First-principles data

hydroxyl-covered monoclinic ZrO2(-111) with a bridging OH density of 4.5 × 10¹⁴ cm⁻², surface Zr atom (bonded to 6 O, and to O of the adsorbate; 1.2 Å below the adsorbate-free surface's top heavy atom) beside adsorbed atomic O, coverage 0.75 per nm²; PBEsol ΔSCF on r²SCAN+rVV10 geometries (remark: its lab check passed, but had no case like this; its calibration, in a metal, may not carry over; a bond of the surface opens; less sure for a transition metal in a compound); core-level Zr 3d5/2 binding energy (from the vacuum level of the adsorbate-free surface, calibrated to one measured line): 186.26 eV
Al2O3 (amorphous, 7.2 surface OH per nm²), Zr atom (bonded to 4 N, and to O of the surface) of intact adsorbed Zr(NEtMe)4, coverage 0.45 per nm²; HSE06 ΔSCF on r²SCAN+rVV10 geometries (remark: its lab check passed, but had no case like this; one small patch, and a learned potential made the glass; the surface is metastable, as it has a lower form; its calibration, in a metal, may not carry over; at best metastable, as a reacted form is lower; a bond of the surface opens; less sure for a transition metal in a compound); core-level Zr 3d5/2 binding energy (from the vacuum level of the adsorbate-free surface, calibrated to one measured line): 185.97 eV
SiO2 (amorphous, 4.1 surface OH per nm²), Zr atom (in C6H16N2Zr; bonded to 2 N, and to 2 O of the surface) of the adsorbed product of the step O-H* + O-Zr(NEtMe)3* → (O)2Zr(NEtMe)2* + HNEtMe (earlier: Zr(NEtMe)4 binds at O-H and loses NEtMe as HNEtMe), coverage 0.69 per nm²; HSE06 ΔSCF on r²SCAN+rVV10 geometries (remark: its lab check passed, but had no case like this; one small patch, and a learned potential made the glass; the surface is metastable, as it has a lower form; its calibration, in a metal, may not carry over; the product may have lower forms; less sure for a transition metal in a compound); core-level Zr 3d5/2 binding energy (from the vacuum level of the adsorbate-free surface, calibrated to one measured line): 186.68 eV